According to HSE, W substituting for Mo in SnMoO4 [I41md] (1 in 4) (remark: not the ground state) has a density of electronic states g(E) within roughly 0.4 eV on either side of the Fermi level of 0.035 states/eV per atom, a spin polarisation in the vicinity of the Fermi level of 99.50 %, a net spin magnetization integrated over the cell of 8 μ_B and a largest local magnetic moment (spin contribution) of 1.751 μ_B.